r²SCAN run on hexagonal-diamond Ge finished: Ge c-axis RMS displacement at 298 K = 0.081 Å, Ge RMS displacement ⊥ c at 298 K = 0.085 Å
r2SCAN+U run on BaYCo2O5 in P1, no. 1 finished: root-mean-square displacement of barium atoms along a at 298 K = 0.100 Å, RMS atomic displacement (Ba, b axis, 298 K) = 0.081 Å, Ba c-axis RMS displacement at 298 K = 0.082 Å, root-mean-square displacement of yttrium atoms along a at 298 K = 0.074 Å, RMS atomic displacement (Y, b axis, 298 K) = 0.070 Å, Y c-axis RMS displacement at 298 K = 0.071 Å
r2SCAN+U run on MnIn2F8 in C2/m finished: root-mean-square displacement of fluorine atoms along a at 298 K = 0.118 Å, RMS atomic displacement (F, b axis, 298 K) = 0.133 Å, F c-axis RMS displacement at 298 K = 0.130 Å
r²SCAN run on TlCr3S5 in C2/m, no. 12 finished: root-mean-square displacement of sulfur atoms along a at 298 K = 0.086 Å, RMS atomic displacement (S, b axis, 298 K) = 0.077 Å, S c-axis RMS displacement at 298 K = 0.083 Å
r²SCAN run on Pb2Ge(SeO3)4 in P21/c, no. 14 finished: root-mean-square displacement of selenium atoms along a at 298 K = 0.086 Å, RMS atomic displacement (Se, b axis, 298 K) = 0.096 Å, Se c-axis RMS displacement at 298 K = 0.089 Å, root-mean-square displacement of oxygen atoms along a at 298 K = 0.108 Å, RMS atomic displacement (O, b axis, 298 K) = 0.118 Å, O c-axis RMS displacement at 298 K = 0.108 Å
r²SCAN run on Ba(PF6)F in P-1, no. 2 finished: root-mean-square displacement of barium atoms along a at 298 K = 0.101 Å, RMS atomic displacement (Ba, b axis, 298 K) = 0.127 Å, Ba c-axis RMS displacement at 298 K = 0.119 Å, root-mean-square displacement of phosphorus atoms along a at 298 K = 0.118 Å, RMS atomic displacement (P, b axis, 298 K) = 0.108 Å, P c-axis RMS displacement at 298 K = 0.113 Å
r²SCAN run on Cd2(SeO3)F2 in Pnma, no. 62 finished: root-mean-square displacement of oxygen atoms along a at 298 K = 0.143 Å, RMS atomic displacement (O, b axis, 298 K) = 0.096 Å, O c-axis RMS displacement at 298 K = 0.133 Å, root-mean-square displacement of fluorine atoms along a at 298 K = 0.100 Å, RMS atomic displacement (F, b axis, 298 K) = 0.162 Å, F c-axis RMS displacement at 298 K = 0.123 Å
r²SCAN run on MgTi4(PO4)6 in R-3, no. 148 finished: Mg c-axis RMS displacement at 298 K = 0.072 Å, Mg RMS displacement ⊥ c at 298 K = 0.098 Å, Ti c-axis RMS displacement at 298 K = 0.065 Å, Ti RMS displacement ⊥ c at 298 K = 0.067 Å, P c-axis RMS displacement at 298 K = 0.073 Å, P RMS displacement ⊥ c at 298 K = 0.063 Å